DFT results

Task: estimate the transition-state theory on ωB97M-V//r²SCAN+rVV10 result for trichloro(cyclopentadienyl)hafnium adsorbed on a full inhibitor layer of (dimethylamino)trimethylsilane (bound by SiMe3(NMe2) + H* → SiC3H9* + C2H7N; 2.8 per nm²), less one molecule per cell, on OH-terminated amorphous SiO2 (4.1 OH nm⁻²) (in-plane cell area 1.45 nm²) (remark: not checked against measurements; one patch of a glass that a learned potential made; the slab has a lower form; with estimated vibrations).
Answer: Arrhenius activation energy of molecular desorption (250 °C) 0.73 eV, log10 of the rate constant of molecular desorption in s⁻¹ (150 °C) 9.0, log10 of the rate constant of molecular desorption in s⁻¹ (250 °C) 10.7 and log10 of the rate constant of molecular desorption in s⁻¹ (350 °C) 11.8

Q: What does transition-state theory on optB88-vdW//r²SCAN+rVV10 give for acetone adsorbed on clean Mo(110) (in-plane cell area 1.12 nm²) (remark: not checked against measurements; the adsorbed molecule has a nearly broken bond)?
A: The Arrhenius activation energy of molecular desorption (250 °C) is 1.89 eV, the log10 of the rate constant of molecular desorption in s⁻¹ (150 °C) is -3.9, the log10 of the rate constant of molecular desorption in s⁻¹ (250 °C) is 0.4, the log10 of the rate constant of molecular desorption in s⁻¹ (350 °C) is 3.3 and the log10 of the rate constant of molecular desorption in s⁻¹ (450 °C) is 5.4.